BiSI (space group P2₁/m), on the lattice of BiSBr
functional: HSE06+D3
average nearest-neighbour interatomic distance: 2.802 angstrom
⟨d_NN⟩ (I site, 3-fold coordination): 3.211 angstrom

CaAlSi (space group Cmcm)
functional: revTPSS
mean density of states in a window of roughly ±0.2 eV centred on E_F: 0.448 states/eV per atom

BaMgTiSe₄ (space group P4/nbm)
functional: SevenNet-0 (machine-learned potential)
average volume per atom: 32.2 A^3/atom

Cs₂NaHgF₆ (space group Fm3̄m), at 4 GPa
functional: optPBE-vdW
remark: doubtful: the average over energy may be far from the value at the Fermi level itself, and can even change the other way
mean density of states in a window of roughly ±0.2 eV centred on E_F: 0.845 states/eV per atom

Ca2HfTaSb4 (space group P2/m)
functional: r²SCAN
mean density of states in a window of roughly ±0.2 eV centred on E_F: 0.451 states/eV per atom

ScTe (space group P63/mmc), at 3 GPa
functional: r²SCAN
(V − V_0)/V_0: -3.972 %

CuCdAlS₃ (space group Cm)
functional: PBEsol
average volume per atom: 20.1 A^3/atom

Ti2TaVC4 (space group R-3m)
functional: HSE06
mean density of states in a window of roughly ±0.2 eV centred on E_F: 0.240 states/eV per atom

Al₅InAs₆ (space group P3̄1m), -1% uniaxial strain along [1-100]
functional: BEEF-vdW
mean density of states in a window of roughly ±0.4 eV centred on E_F: 0.338 states/eV per atom
strain energy per atom: 0.314 meV atom⁻¹
σ_uniaxial (tensile > 0): -0.645 GPa

wurtzite BAs
functional: DD-RSH-CAM
calculated direct gap E_g,dir: 2.978 eV
experimental value: BAs (F-43m): smallest direct gap = 4.12 eV (298 K, ellipsometry)

ZnGdPtGe₂ (space group I4̄m2), on the lattice of MgGdPtGe2
functional: HSE06
net magnetic moment μ: 1.42 μB per atom

Pb3SnO6 (space group R-3)
functional: r²SCAN
m_e*: 2.39 m_0

HfPdAgAl (space group F4̄3m)
functional: PBEsol
mean density of states in a window of roughly ±0.2 eV centred on E_F: 0.395 states/eV per atom
⟨v_F⟩: 5.224 10⁵ m/s
arithmetic mean of the Voigt and Reuss shear moduli: 28.54 GPa
Young's modulus (Voigt–Reuss–Hill average): 80.65 GPa
elastic constant C11: 167.5 GPa
elastic constant C12: 148.0 GPa

CdZn₂STe₂ (space group I4̄m2), +1.5% uniaxial strain along [001]
functional: r²SCAN
remark: without LO-TO splitting
highest Γ-point phonon frequency: 258 cm⁻¹

WHfMoO₆ (space group P312)
functional: PET-OMat-S (machine-learned potential)
bulk modulus B_0: 207 GPa

NiCo₂In₃ (space group P4/mmm)
functional: r²SCAN
remark: doubtful
average volume per atom: 15.1 A^3/atom

ScZrW4 (space group F-43m), -1.5% biaxial strain in the (111) plane
functional: PBEsol
frequency of the lowest Γ-point optical mode (negative values denote imaginary frequencies): 129.8 cm⁻¹

Mg₃ZnSe₂Te₂ (space group Amm2)
functional: r²SCAN
remark: without LO-TO splitting
highest Γ-point phonon frequency: 302 cm⁻¹

Au₃Sn (space group Pmmn)
functional: PBEsol
mean density of states in a window of roughly ±0.2 eV centred on E_F: 0.254 states/eV per atom
arithmetic mean of the Voigt and Reuss shear moduli: 18.11 GPa
Young's modulus (Voigt–Reuss–Hill average): 51.83 GPa
Poisson's ratio from the Hill-averaged bulk and shear moduli: 0.431
polycrystalline longitudinal elastic wave velocity v_l: 3.060 km s⁻¹
transverse acoustic velocity v_T in polycrystalline form: 1.067 km s⁻¹

SrYPtGa (space group Amm2)
functional: r²SCAN+SOC
formation energy: -0.80 eV/atom

CsVI₆ (space group C2/m)
functional: optB88-vdW
net magnetic moment μ: 0.11 μB per atom

NiPdAg₂O₄ (space group P2/m), -1% biaxial strain in the (001) plane
functional: PBEsol
average volume per atom: 12.3 A^3/atom

Cu₂MgSiSe₂Te₂ (space group Fmm2)
functional: revTPSS
calculated direct gap E_g,dir: 0.706 eV

NbTiC (space group P4/nmm)
functional: HISS
mean density of states in a window of roughly ±0.2 eV centred on E_F: 0.419 states/eV per atom